DFT results

| compound | symmetry | method | remark | E_form [eV per atom] |
|---|---|---|---|---|
| tetragonal GeMgO₂ | #99 | MACE-MPA-0 (machine-learned potential) | doubtful: it includes the strain energy of another functional's geometry | -1.80 |